First-principles data

HSE06@PBE gives ordered W0.5Mo0.5O3 (#11) a calculated minimum direct band gap of 1.774 eV. DFT-PBEsol predicts that Sn2SiGeO8 (#65) has a longest Si bond length in the first coordination shell of 1.846 Å. DFT-r2SCAN predicts that a two-dimensional crystal of SnSe (remark: doubtful: it relaxed to a cell whose proportions differ from the given one's by over 8%) has a VBM depth below vacuum of 4.73 eV. DFT (LDA) gives ZrGeSi2O8 (P2/m) (+2% biaxial strain in the (100) plane, other dimensions held) a harmonic average of the effective mass of holes over crystal directions of 1.712 m_0.